Calculated properties

Formula & System & Theory & Remark & Shortest nonbonded distance from adsorbate Cl to surface Si [Å] & Largest change in Si-Cl bond length on adsorption [Å] \\
\hline
SiMe3Cl adsorbed on bare Si(111), with adatoms and rest atoms (2×2) & coverage 0.65 per nm², intact & r²SCAN+rVV10 & at best metastable, as a reacted form is lower in r2SCAN+rVV10 & 3.59 & 0.017 \\